First-principles data

Formula, Space group, Case, Method, Remark, Result
B2 CaTl, -, r2SCAN structure, LAK + Boltzmann transport with a constant mean free path, not checked against measurements, "Δρ_⊥/ρ_0 (orbital, averaged over three axes, Bλ = 100 T·nm) 1.4 %; Δρ_⊥/ρ_0 (orbital, averaged over three axes, Bλ = 1000 T·nm) 28 %; longitudinal orbital MR ratio [ρ(B) − ρ(0)]/ρ(0) at Bℓ = 100 T nm, three-axis mean 0.20 %; longitudinal orbital MR ratio [ρ(B) − ρ(0)]/ρ(0) at Bℓ = 1000 T nm, three-axis mean 2.9 %"
zinc-blende AlP, F-43m, "Ta on Al's site, neutral, 2 unpaired electrons, 1e20 defects/cm³", PBEsol (partly with r2SCAN force constants) + T-matrix and Boltzmann transport, the same calculation in r2SCAN missed its lab check; leaves out scattering by the defect's spin or reorientation, lattice thermal conductivity κ_L at 300 K in the mass-only approximation for defect scattering 34.0 W m⁻¹ K⁻¹; lattice thermal conductivity κ_L at 300 K including only the force-constant perturbation of the defect 61.5 W m⁻¹ K⁻¹
a-SiN:H with 20 at.% H (Si44N62H26 model), -, "one Ne atom, at one cell's lowest site, centred 2.65 Å from the nearest atom of the undisturbed glass, closest contact Ne to H 2.65 Å", PBE0-D3(BJ) on r2SCAN+rVV10 geometries, not checked against measurements; the glass is a bond-switching model, "binding energy of the dissolved species in the host (free gas as zero, negative if bound) -0.10 eV"
Cu(100) with 3.9 I/nm² on the terrace, -, "etch step *CuI + *I → CuI2(g) (the Cu is an adatom, and takes I from the terrace), 1.01 nm² cell", r2SCAN+rVV10, not checked against measurements; the open-shell product is less sure, overall activation barrier including product desorption (maximum energy increase from any state to a subsequent one) 3.88 eV